Calculated properties

Li6MnFe2O6 (space group C2/m) / r2SCAN+U / mean atomic volume 9.0 Å^3/atom
LaCo₂SnN (space group Cmcm) / r²SCAN / avg. Bader charge (La) 1.64 e / avg. Bader charge (Co) 0.00 e / avg. Bader charge (Sn) -0.23 e / avg. Bader charge (N) -1.42 e
C11H8Br2N4 (space group Cc) / r2SCAN+rVV10 shifted to the HSE06 gap / long-wavelength refractive index 1.96 / high-frequency dielectric constant ε∞ 3.85 / index of refraction at 589 nm 2.12 / Δn(λ → ∞) 0.463 / birefringence (λ = 589 nm) 0.641 / photon energy at which the direct absorption coefficient reaches 1 μm⁻¹ 2.72 eV
Ta4Nb4Ru (space group I4/mmm) / r²SCAN / density of states at the Fermi level 1.00 per eV per atom
KTaS₄ (space group C2/c) / r2SCAN+rVV10 / Pugh's ratio B/G 1.78 / longitudinal elastic wave velocity (vl) 2.99 km/s / speed of sound (transverse waves) 1.69 km/s / mean sound speed 1.88 km/s / ΘD 190 K / minimum phonon thermal conductivity 0.41 W/mK
SrCaGaSn (space group Amm2) / r²SCAN / modulus of rigidity (G) 28.5 GPa / Young's modulus E 68.4 GPa / Poisson's ratio (μ) 0.20 / density 4.27 g/cm^3 / hydrostatic bulk modulus 37.9 GPa / universal anisotropy index A^U 0.17
WCr (space group Imma) / r²SCAN / W spin moment magnitude (with SOC) 0.41 Bohr magnetons / Cr spin moment magnitude (with SOC) 1.15 Bohr magnetons
Cu₂Cd₃Cl₈ (space group C2/m) / r2SCAN+rVV10 / avg. Bader charge (Cu) 0.63 e / avg. Bader charge (Cd) 1.21 e / avg. Bader charge (Cl) -0.61 e